DFT results

| Compound | Symmetry | System | Method | Remark | Result |
|---|---|---|---|---|---|
| I atom loss from the rearranged gas-phase SiBr2I2⁺ ion to give SiBr2I⁺ | - | - | ωB97M-V//ωB97X-D3(BJ) | not checked against measurements | fragmentation energy at 0 K 0.96 eV |
| pristine TiN(100) | - | reaction [C6H6N]* + MoO2Cl2 → Cl* + [C6H6N]MoO2Cl at a full inhibitor layer of aniline (bound by aniline → C6H6N* + ½ H2; 4.5 per nm²), cell footprint 1.78 nm² | rev-vdW-DF2//r2SCAN+rVV10 | not checked against measurements | reaction energy from the separated reactants to the separated products -0.06 eV |
| AlAs | F-43m | 30° Shockley partial, Burgers vector 1/6⟨112⟩, line along ⟨110⟩, glide plane (111), core structure: glide set, with its core atoms paired along the line, dipole array with cores 19 Å apart | r2SCAN meta-GGA | not checked against measurements | minimum bond angle at the As core 91 deg; widest bond angle at the arsenic core 125 deg; (ΔV/V_bulk)_min of the atomic Voronoi cells at the As core -5.0 %; maximum Voronoi volumetric strain of an atom at the As core, relative to bulk 7.8 % |
| the gas-phase reaction SiMe3(OMe) + NH3 → SiMe3(NH2) + MeOH | - | - | transition-state theory on ωB97M-V//PBE0-D3(BJ) | not checked against measurements; the barrier from the reactants' complex may be much higher | log10 of the pseudo-first-order rate constant in s⁻¹ at 100 Pa of co-reactant and 200 °C -14.0; log10 of the pseudo-first-order rate constant in s⁻¹ at 100 Pa of co-reactant and 300 °C -11.2; log10 of the pseudo-first-order rate constant in s⁻¹ at 100 Pa of co-reactant and 400 °C -9.1 |
| α-cristobalite SiO2(101) with 4.9 NH2 per nm² | - | - | r2SCAN+rVV10 | the surface is metastable, as it has a lower form; a thin slab's edges, which may be those of its other face | valence-band maximum (VBM) referenced to the vacuum level -5.94 eV |
| first transition state in the aqueous cleavage of the Si-O bond of Si(OSi(OH)3)(OH)2-OSi(OH)3 (a cluster model of SiO2) by acid hydrolysis with H3O⁺ | - | 3 further explicit waters, etchant at 1 mol/L, associative path; at this point: Si-O forms | B3LYP-D4/C-PCM | - | Si–O(leaving group) distance 1.703 angstrom; imaginary frequency magnitude 122 1/cm; incipient Si–O bond length 2.318 angstrom; angle between the forming bond and the leaving-group bond 178 deg |
| reaction W((CH3)3CN)(N(CH3)2)* → W((CH3)3CN)* + N(CH3)2* on W(110) | - | - | harmonic transition-state theory on r2SCAN+rVV10//rev-vdW-DF2 | the same calculation in rev-vdW-DF2 missed its lab check on barriers; a bond is so stretched that an adsorbate may be little more than its pieces; a ligand is bound by another atom than usual | log10 of the reverse rate coefficient in s⁻¹ per surface site at 300 °C, for unit coverages of the reacting species 2.8 |
| a-In-Ga-Zn-O (In:Ga:Zn = 1:3:6) containing an H_i defect | - | N = 154 atoms, sample 8 | r2SCAN meta-GGA | a learned potential made the glass; not checked against measurements | average energy across every O site relative to the most stable form found, +1 charge state 0.89 eV; standard deviation of the energy distribution over all O sites, +1 charge state 0.42 eV |
| InGaZnO4 in the amorphous phase | - | Zn atom (bonded to 3 O and 1 H; to 4 O without the defect; 1.87 Å from the defect) at an O vacancy holding one H (charge -1; as H on metal; the missing O was bonded to 1 In, 1 Ga and 2 Zn; nearest metals Ga at 1.7 Å, Zn at 2.0 Å, Zn at 2.4 Å, In at 3.1 Å and Ga at 3.2 Å) | HSE06 on r2SCAN geometries | such values missed their lab check; a learned potential made the glass; it may ionize in a larger cell; metals trap two of the electrons, and in HSE06 such forms are almost never as stable as charge +1; the sign means little, as η is near 1 | ⁶⁷Zn C_Q 8.4 MHz |
| gas-phase reaction Hf(NHtBu)4 → Hf(NH2)(NHtBu)3 + Me2C=CH2 | - | - | transition-state theory on r2SCAN-D4//PBE0-D3(BJ) | not checked against measurements | log10 of the high-pressure-limit rate constant in s⁻¹ at 200 °C -17.7; log10 of the high-pressure-limit rate constant in s⁻¹ at 300 °C -12.2; log10 of the high-pressure-limit rate constant in s⁻¹ at 400 °C -8.4 |
| Si0.5Ge0.5(100), with OH on each dimer's Si and H on its Ge, on alternate sides of the row, after replacing 0.8 OH per nm² by Cl | - | simulation cell with a 1.23 nm² cross-section parallel to the surface | RPBE//r2SCAN+rVV10 | one random arrangement of the alloy; r2SCAN+rVV10 missed its lab check on level shifts | vacuum level shift relative to the unmodified surface, referenced to the electrostatic potential deep in the slab 0.52 eV |
| unimolecular decomposition WClBr2⁻ → Br⁻ + WClBr in vacuum | - | - | ωB97M-V//ωB97X-D3(BJ) | not checked against measurements; a ground state's spin is unsure | fragmentation energy at 0 K 2.54 eV |
| β-ZrF4(-111) | - | reaction Zr(acac)2* + 2 F* → Zr vacancy + ZrF2(acac)2(g) at a top Zr atom (originally bonded to 6 F), 1.80 nm² cell | HSE06-D3(BJ)//r2SCAN+rVV10 | not checked against measurements | desorption energy (E_des) of the etch product 2.46 eV |
| amorphous SiO_x (x = 1.5) in a supercell of composition Si44O66 | - | reaction Si-Si + NH3 → Si-NH2 + H-Si of one molecule with one Si-Si bond, lowest located in a site search for this bond type | r2SCAN on r2SCAN+rVV10 geometries | the same calculation in r2SCAN+rVV10 missed its lab check on reaction energies; the glass is a bond-switching model | energy of the product minus that of the free molecule plus the empty glass -1.42 eV |
| zirconium nickel silicide Zr2Ni3Si4 | Cmce, orthorhombic | after r2SCAN structural relaxation, unit cell with a < c < b | r2SCAN+SOC | - | a-axis ρ₀λ figure of merit in the constant-mean-free-path approximation 14.9 ×10⁻¹⁶ Ω m²; b-axis ρ₀λ figure of merit in the constant-mean-free-path approximation 37.5 ×10⁻¹⁶ Ω m²; ρλ along the c axis at constant λ 19.7 ×10⁻¹⁶ Ω m²; resistivity-mean free path product ρλ in the constant-λ approximation (from the orientationally averaged conductivity) 20.8 ×10⁻¹⁶ Ω m² |
| (-122) TB in monoclinic HfO2 | - | - | r2SCAN meta-GGA | not checked against measurements | EGB 1.038 J m⁻²; boundary excess volume Vxs per unit area -0.02 angstrom |
| (2×1)-reconstructed Ge(100) surface with each dimer capped by one OH and one H and all OH on the same side of the row | - | band of the Ge-H stretch of GeH bonded to three Ge (3 modes per cell) at the reacting site after the step O-H* + HfCl4 → O-HfCl3* + HCl, cell covering 1.3 square nanometres | GGA-PBEsol | not checked against measurements; the product may have lower forms | IIR per cell (E ⊥ surface) 21 km/mol |
| gaseous CF3Br | - | name: bromotrifluoromethane | B2GP-PLYP-D3(BJ)//ωB97X-D3(BJ) | a structure keeps a stray imaginary mode | adiabatic ionization energy 11.26 eV |
| O vacancy in amorphous In–Zn–O with a cation ratio In:Zn of 5:1 | - | simulation cell of 174 atoms, sample ID 3, Fermi level at the conduction band bottom, energies vs. ½O2 | HSE06 hybrid DFT | a learned potential made the glass; not checked against measurements; corrected for the glass's own relaxation | E_f + Em (lowest formation energy, long-range migration barrier), q = +2 2.30 eV |
| B at a Si site of the [001] Σ5 (310) symmetric tilt grain boundary in C1 (CaF2-type) NiSi2 | - | solute on the Si site 2.0 Å away from the interface plane, boundary area of 0.92 nm² per solute atom | r2SCAN meta-GGA | not checked against measurements | segregation energy E_seg (zero: solute substituting in bulk NiSi2, negative: bound) -0.23 eV |
| gas-phase reaction Li(OEt) → Li(OH) + C2H4 | - | - | ωB97M(2)//PBE0-D3(BJ) | not checked against measurements | enthalpy of activation at 298 K (one step) 244.4 kJ/mol |
| the reaction CHCHC(CHC)CHCH* + O* → CHCHC(CHC)CHC* + OH* on Ni(111) | - | - | r2SCAN+rVV10//rev-vdW-DF2 | not checked against measurements | reaction energy relative to isolated adsorbed species, without coadsorbate interactions 0.08 eV |
| single Cu adatom on Cu(100) with a 3:1 Cu:Ti mixed surface layer | - | - | GGA-PBEsol | the added element's arrangement is assumed | minimum adatom–Cu distance at the TS of the lowest-barrier hop 2.25 angstrom; height above the topmost atom of the clean surface at the saddle point of the lowest-barrier hop 1.73 angstrom; Bader partial charge at the lowest-barrier hop's transition state -0.23 e; size of the adatom's Hirshfeld spin moment at the activated state of the easiest hop 0.05 μB |
| gas-phase dissociation AlCl(NMe3)⁺ → Al(NMe3) + Cl⁺ | - | - | ωB97M-V//ωB97X-D3(BJ) | not checked against measurements | fragmentation energy at 0 K 11.35 eV |